Computed values

Formula & Symmetry & Functional & Remark & Calculated band gap [eV] & experiment \\
\hline
monoclinic Mn(SO$_4$)F & C2/c & HSE06 & - & 1.8 & - \\
monoclinic MnCr$_2$Se$_6$ & C2/m & HSE06 & - & 0.0 & - \\
monoclinic CH$_6$N$_8$O$_5$ & P2$_1$/m & HSE06 & - & 4.6 & - \\
triclinic Ca$_3$Fe$_3$N$_5$ & P-1 & HSE06 & - & 2.1 & - \\
MnVTe3 & P21/m & HSE06 & - & 0.0 & - \\
orthorhombic Sc$_2$Mg$_3$Fe$_2$ & Cmmm & r2SCAN & - & 0.0 & - \\
tetragonal PmMnOSe$_2$ & P4/nmm & HSE06 & 4f levels left out & 0.0 & - \\
monoclinic Ca$_3$Au$_8$Sn$_3$ & C2/m & r2SCAN & - & 0.0 & - \\
tetragonal TiIr$_4$Zn$_2$Ge & P4/mmm & HSE06 & - & 0.0 & - \\
tetragonal Hf$_2$ZrNi$_4$Bi$_2$Sb$_2$ & I-42m & r2SCAN & - & 0.7 & - \\
monoclinic CdGe(PO$_4$)$_2$ & C2/m & r2SCAN & - & 3.7 & - \\
monoclinic KAgGaF$_6$ & C2 & HSE06 & - & 2.7 & - \\
orthorhombic BaAl$_4$O$_7$ & Pnma & r2SCAN & - & 4.5 & - \\
monoclinic C$_4$H$_6$CoO$_6$ & P2$_1$/c & HSE06 & - & 4.8 & - \\
Rb4AgPu3O12 & Im-3m & HSE06 & - & 2.1 & - \\
Rb2CuHgCl6 & I4/mmm & HSE06 & - & 2.1 & - \\
monoclinic Dy2O3 & C2/m & HSE06 & 4f levels left out & 5.6 & Dy2O3 (Ia-3): band gap = 5.0 eV \\
trigonal RbNaUCl$_6$ & P-31c & HSE06 & - & 3.3 & - \\
rhombohedral Ag$_2$TeBr$_6$ & R-3 & HSE06 & - & 2.9 & - \\
orthorhombic GdTeI & Pmmn & HSE06 & - & 2.1 & - \\
rhombohedral Ba$_3$Zr$_2$S$_6$ & R-3c & HSE06 & - & 0.0 & - \\
orthorhombic Cs$_2$SnF$_4$ & Cmcm & HSE06 & - & 2.7 & - \\
tetragonal Ba$_2$PdAg$_3$Sb$_4$ & P-4m2 & r2SCAN+rVV10 & - & 0.0 & - \\
tetragonal Sr$_2$Eu$_2$SbAsO & I4mm & HSE06 & - & 0.7 & - \\